First-principles data

MgCs₂Br₃Cl (Immm) was studied in MS2 (remark: doubtful: it includes the strain energy of another functional's geometry), where its ΔH_mix relative to Cs₂MgCl₄ (I4/mmm) and Cs₂MgBr₄ (I4/mmm) equals -3.750 meV atom⁻¹.